Calculations on ZrMg2Ga (space group I4/mmm) with HISS+SOC yield a calculated bandgap of 0.00 eV. With hybrid DFT (HSE06), we obtain for cubic Sr2RuAlO6 (space group Fm-3m) (biaxially strained by -1% in the (001) plane) (remark: not the ground state) a calculated bandgap of 1.74 eV. With hybrid DFT (HSE06), we obtain for rhombohedral ScPd2Ga4 (space group R-3m) (-1% uniaxial deformation along [11-20]) a calculated bandgap of 0.00 eV. With optB86b-vdW, we obtain for rhombohedral Ru3Ir2Cu2 (space group R-3m) a calculated bandgap of 0.00 eV. With hybrid DFT (HSE06), we obtain for Ti3Sn (space group Cmcm) (at 12 GPa) a calculated bandgap of 0.00 eV. With DD-RSH-CAM, we obtain for tetragonal ordered MgS0.8Te0.2 (space group I-4) a calculated bandgap of 4.46 eV. With hybrid DFT (HSE06), we obtain for monoclinic Y6As2SbBi3 (space group C2/m) a calculated bandgap of 0.00 eV. Calculations on cubic NiZnAs (space group F-43m) with revTPSS yield a calculated bandgap of 0.00 eV.